B2GP-PLYP-D3(BJ)//ωB97X-D3(BJ) run on the gas-phase dissociative ionization e⁻ + HfCl3(NMe2) → HfCl3 + NMe2⁺ + 2 e⁻ (remark: not checked against measurements; a ground state's spin is unsure; the ion is taken intact, though it has a lower isomer) finished: thermodynamic threshold energy at 0 K = 13.14 eV
r²SCAN+rVV10 run on coherent epitaxial Co film on Pt(111) (remark: this method missed its lab check on wetting; the slab's magnetism may be an artefact; the reference is hcp Co, though this method puts fcc lower) finished: ΔE_f (ML 1) per atom vs. unstrained bulk metal, negative for wetting = 0.25 eV, formation energy per atom of monolayer 2 relative to the unstrained bulk metal = 0.07 eV, formation energy per atom of monolayer 3 relative to the unstrained bulk metal = 0.23 eV, Δγ for the first monolayer, bulk-metal reference = 0.60 J m-2
ωB97M-V//ωB97X-D3(BJ) run on gas-phase dissociation GaMe2F⁻ → GaMe2 + F⁻ (remark: not checked against measurements) finished: dissociation energy D_0 = 2.63 eV
RPBE//r²SCAN+rVV10 run on otherwise clean 2×1-reconstructed Si(001) with the first atom's dimer partner replaced by one As atom, reaction Cl* + H* → HCl(g) (recombinative desorption) at neighbouring atoms of two dimers in one row (Si-Cl and Si-H), 2.36 nm² cell (remark: not checked against measurements) finished: overall reaction energy, products separated = 2.42 eV, reaction energy to the adsorbed products, before desorption = 2.75 eV, desorption energy E_des (gaseous product) = -0.33 eV
r²SCAN+rVV10 run on M-phase (P21/c) HfO2 (-101) film with 8 layers of metal ions and vacuum on both sides, at +3% biaxial strain, bare (remark: not checked against measurements; the k-mesh can miss a band edge) finished: average ionization potential of the two surfaces = 6.56 eV, electron affinity referenced to the mean vacuum level of the two surfaces = 1.85 eV, calculated E_g (counting any surface states) = 4.7 eV
r²SCAN run on amorphous gallium zinc oxide (5:1 Ga:Zn) with one O replaced by N, at an O site originally bonded to Ga at 1.80 Å, Ga at 1.83 Å, Zn at 2.03 Å (remark: a learned potential made the glass; not checked against measurements, and a related check on crystals missed; a single hole may be bound too weakly; one site in one model) finished: donor level (+/0) below E_c = 1.30 eV, acceptor level (0/-) below E_c = 1.19 eV, donor level (+/0) above E_v = 0.96 eV, acceptor level (0/-) above E_v = 1.07 eV
r²SCAN-D4//ωB97X-D3(BJ) run on the gas-phase dissociative ionization e⁻ + C(OH) → C + OH⁺ + 2 e⁻ (remark: not checked against measurements) finished: thermodynamic threshold energy at 0 K = 18.55 eV
RPBE run on the Al vacancy on Al-terminated P21/m AuAl(001), ideal cut, lowest-energy termination, cell with β = 92° (remark: not checked against measurements; its lowest form is 2 × Al vacancy plus Al on Au's site plus Au on Al's site plus Al adatom; a lower form of the defect may exist; may depend on the cell's size; may not be converged with the cell's size; this ideal face wouldn't be stable in equilibrium) finished: effective formation energy at 300 °C relative to the stoichiometric bulk crystal = -0.43 eV
transition-state theory with Eckart tunneling on CCSD(T)//ωB97X-D3(BJ) run on gas-phase ligand exchange between AlH(CH3)2 and SiCl4 to form AlH(CH3)Cl and SiCl3CH3 (remark: not checked against measurements) finished: decadic logarithm of the reaction rate constant in cm³ per molecule per second at 100 °C in the high-pressure limit = -27.8, decadic logarithm of the reaction rate constant in cm³ per molecule per second at 200 °C in the high-pressure limit = -25.2, decadic logarithm of the reaction rate constant in cm³ per molecule per second at 300 °C in the high-pressure limit = -23.4, decadic logarithm of the reaction rate constant in cm³ per molecule per second at 400 °C in the high-pressure limit = -22.1
B2GP-PLYP-D3(BJ)//ωB97X-D3(BJ) run on the gas-phase dissociative electron attachment e⁻ + GeCl2(py) → GeCl(py) + Cl⁻, py: pyridine (remark: not checked against measurements) finished: thermodynamic threshold energy at 0 K = 0.54 eV
transition-state theory on rev-vdW-DF2//r²SCAN+rVV10 (no better than guessing on published processes) run on bare Co(0001) versus amorphous SiO2 with 4.1 OH per nm², initial uptake of bis(cyclopentadienyl)cobalt after the inhibitor (dimethylamino)trimethylsilane (100 Pa; a full layer wherever it stays), precursor at 10 Pa (remark: this method missed its lab check on sticking probabilities; first steps on ideal surfaces, not a film's selectivity; one patch of a glass that a learned potential made; the slab has a lower form; this approach missed its lab check on selectivity; uptake on Co(0001) may be too high; uptake on SiO2 is rough) finished: log10 of the uptake rate ratio of Co(0001) to SiO2 at 150 °C = 34.8, log10 of the uptake rate ratio of Co(0001) to SiO2 at 250 °C = 30.8
r²SCAN ΔSCF on r²SCAN+rVV10 geometries run on clean NiSi(010) surface (indexed in Pnma with b as the shortest axis), surface Ni atom (bonded to 4 Si, and to 2 C of the adsorbate; 0.2 Å above the adsorbate-free surface's top heavy atom) beside intact adsorbed CoCp(CO)2, coverage 0.89 per nm² (remark: its lab check passed, but had no case like this; the thin slab distorts; the surface is metastable, as it has a lower form; partly dissociated, with a bond stretched by over 18%; its calibration, in a metal, may not carry over; a bond of the surface opens) finished: Ni 2p3/2 binding energy (referenced to the Fermi level, calibrated to one measured line) = 853.10 eV